PBE0-D3(BJ) gives gaseous Ru(CO)4(PH3) an interatomic distance between the central ruthenium atom and the carbon atom of the ligand of 1.926 angstrom, an interatomic distance between the central ruthenium atom and the phosphorus atom of the ligand of 2.334 angstrom, an intrinsic atomic orbital partial charge on the central ruthenium of 0.36 e and a Q_Bader of the central Ru of 0.56 e.
PBE0-D3(BJ) gives gaseous RuCp2 an interatomic distance between the central ruthenium atom and the carbon atom of the ligand of 2.170 angstrom, an intrinsic atomic orbital partial charge on the central ruthenium of 0.59 e and a Q_Bader of the central Ru of 0.62 e.